Computed values

| Compound | Case | Functional | Remark | Result |
|---|---|---|---|---|
| amorphous Hf2Si2O5N2 | one He atom, at one cell's bottleneck, in a ring of 2 Hf, 6 Si, 1 N and 7 O atoms, centred 1.97 Å from the nearest atom of the undisturbed glass, closest contact He to O 2.19 Å | rev-vdW-DF2 on r2SCAN+rVV10 geometries | not checked against measurements; a learned potential made the glass | barrier to permeation (highest point of the easiest path through the glass, relative to the free gas) 0.68 eV; barrier to diffusion (highest point of the easiest path through the glass, relative to the lowest site) 0.71 eV |
| MgSiO3 (amorphous) | one N2 molecule, most stable site in a single supercell, center 2.5 Å from the nearest unperturbed host atom, shortest guest–host distance d(N–Mg) = 2.44 Å, static | r2SCAN+rVV10 | a learned potential made the glass; bonds of the glass change | Bader charge of the molecule -0.07 e; bond length in the molecule 1.112 Å; largest displacement of an atom of the glass 0.50 Å; strain energy of the glass 0.15 eV |
| amorphous In-Ga oxide (In:Ga = 1:5) | O atom (bonded to 3 Ga; 2.07 Å from the defect) at an O vacancy with two H 3.9 and 4.1 Å away (charge 0; as two H on metals; the missing O was bonded to 3 Ga; the metals nearest to the vacant site are Ga at 2.1 Å, Ga at 2.1 Å, Ga at 2.8 Å, Ga at 2.9 Å and Ga at 2.9 Å) | DFT-r2SCAN | such values missed their lab check; a learned potential made the glass; includes a lasting rearrangement of the glass | quadrupole coupling C_Q of ¹⁷O 5.76 MHz; field-gradient asymmetry η 0.14 |
| surface dissociation step CH3CH(CH3)NH2* + * → CH3CH(CH3)NH* + H* on Co/Si-terminated CoSi2(110) | - | harmonic transition-state theory on rev-vdW-DF2 | this method missed its lab check on barriers | log10 of the forward rate constant in s⁻¹ (200 °C) 5.6; log10 of the forward rate constant in s⁻¹ (300 °C) 6.8; log10 of the forward rate constant in s⁻¹ (400 °C) 7.7; log10 of the backward rate constant in s⁻¹ (300 °C, per site at unit coverages) 2.5; log10 of the reaction probability per collision from the gas (300 °C) -0.2 |